Calculated properties

r²SCAN+rVV10 predicts that Fr₂Hg₃Po₂ [#12] has an ε_2 at 0.5 eV excluding the intraband (Drude) term of 2.9, an ε_2 at 0.75 eV excluding the intraband (Drude) term of 3.3, an ε_2 at 1 eV excluding the intraband (Drude) term of 4.3, an ε_2 at 1.25 eV excluding the intraband (Drude) term of 6.2, an ε_2 at 1.5 eV excluding the intraband (Drude) term of 7.0 and an ε_2 at 2 eV excluding the intraband (Drude) term of 8.1.
r2SCAN predicts that AgCuHfSe₃ [#63] has an Ag 4d PDOS per atom integrated over occupied states of 9.9, an occupied Ag 4d band center relative to the valence band maximum of -3.92 eV, a Cu 3d PDOS per atom integrated over occupied states of 9.7, an occupied Cu 3d band center relative to the valence band maximum of -2.70 eV, a Hf 5d PDOS per atom integrated over occupied states of 2.8 and a Se 4p PDOS per atom integrated over occupied states of 4.7.
r²SCAN+U gives Mg₂Mn₃O₈ [#31] an elastic constant C11 of 336 GPa, an elastic constant C12 of 113 GPa, an elastic constant C13 of 90.0 GPa, an elastic constant C22 of 320 GPa, an elastic constant C23 of 95.1 GPa and an elastic constant C33 of 205 GPa.
r²SCAN+rVV10 shifted to the HSE06 gap predicts that Ba₃Bi₂Te₂S₄ [#166] has a refractive index in the long-wavelength limit of 3.02, an electronic part of the relative permittivity (ε_el) of 9.14, a refractive index at a wavelength of 589 nm of 4.01, a zero-frequency electronic birefringence Δn(0) of 0.202, a refractive-index anisotropy at 589 nm of 0.899 and a direct absorption onset at α = 1 μm⁻¹ of 1.56 eV.
r²SCAN+rVV10 predicts that RbHgInCl₄ [#11] has an average Bader volume of Rb of 29.2 Å^3, an average Bader volume of Hg of 39.4 Å^3, an average Bader volume of In of 16.9 Å^3 and an average Bader volume of Cl of 33.5 Å^3.
r2SCAN gives BaZn2GaP [I4mm] a volume per atom of 21 Å3/atom.
r²SCAN+rVV10 predicts that Rb₂SnSe₂S [#2] has a splitting of the top two valence bands of 0.00 eV.
r2SCAN predicts that CsAu(NH₃) [#15] has an average Cs Bader charge of 0.79 e, an average Au Bader charge of -0.72 e, an average N Bader charge of -1.20 e and an average H Bader charge of 0.38 e.
r²SCAN+rVV10 predicts that Ba₆TeS₄ [#63] has a S 3p PDOS per atom integrated over occupied states of 5.4 and an occupied S 3p band centre relative to E_F of -3.80 eV.
r²SCAN+U+rVV10 gives RbMnI₂Br [#108] a volume per atom of 36 Å3/atom.
r2SCAN predicts that La₃NiC₄ [#12] has a Drude plasma frequency of 3.24 eV, a v_F,rms of 3.52 ×10⁵ m/s, a ρλ of 18.2 ×10⁻¹⁶ Ω m², a minimum plasma energy ħω_p of 2.72 eV, a largest principal plasma frequency of 3.94 eV and a ρλ product along the best axis of 13.3 ×10⁻¹⁶ Ω m².
r2SCAN gives CrSb₂F [#139] a width of the photon-energy range with hyperbolic dispersion of 0.00 eV and a mean interband ε″ (800–2500 nm) of 38.